BHOC(CH3)(CHC(CH3)(O))* → acac* + BH* on Pt(111) (acac: acetylacetonate) was studied in harmonic transition-state theory on rev-vdW-DF2 (remark: this method missed its lab check on barriers), where its log10 of the forward rate constant in s⁻¹ (200 °C) equals 1.9, its log10 of the forward rate constant in s⁻¹ (300 °C) equals 3.8, its log10 of the forward rate constant in s⁻¹ (400 °C) equals 5.2 and its log10 of the backward rate constant in s⁻¹ (300 °C, per site at unit coverages) equals 7.9.

Within harmonic transition-state theory on r2SCAN+rVV10//rev-vdW-DF2, *CH3C(O)CHC(CH2)O → *CH2C(O)CHC(CH2)O + *H over Rh(100) (remark: the same calculation in rev-vdW-DF2 missed its lab check on barriers) is found to have a log10 of the forward rate constant in s⁻¹ (200 °C) of 12.0, a log10 of the forward rate constant in s⁻¹ (300 °C) of 12.2, a log10 of the forward rate constant in s⁻¹ (400 °C) of 12.3 and a log10 of the backward rate constant in s⁻¹ (300 °C, per site at unit coverages) of 6.2.

Within harmonic transition-state theory on r2SCAN+rVV10//rev-vdW-DF2, the decomposition of Si2Cl6* to SiCl2SiCl3* + Cl* over Ni/Si-terminated NiSi(111) in the presence of coadsorbed PF3 (2.6 nm⁻²) (1.16 nm² of surface per periodic cell) (remark: the same calculation in rev-vdW-DF2 missed its lab check on clean surfaces' barriers; the saddle is mainly another motion than the bond's breaking; may be too fast, as any rise to the separated fragments isn't counted) is found to have a log10 of the forward rate constant in s⁻¹ (200 °C) of 5.0, a log10 of the forward rate constant in s⁻¹ (300 °C) of 6.2, a log10 of the forward rate constant in s⁻¹ (400 °C) of 7.0 and a log10 of the reaction probability per collision from the gas (300 °C, if the layer doesn't block it) of -6.6.

Within harmonic transition-state theory on rev-vdW-DF2, the reaction CH3CH* → CH3C* + H* on Al-terminated NiAl(100) (remark: this method missed its lab check on barriers) is found to have a log10 of the forward rate constant in s⁻¹ (200 °C) of 0.2, a log10 of the forward rate constant in s⁻¹ (300 °C) of 2.6, a log10 of the forward rate constant in s⁻¹ (400 °C) of 4.2 and a log10 of the backward rate constant in s⁻¹ (300 °C, per site at unit coverages) of 1.3.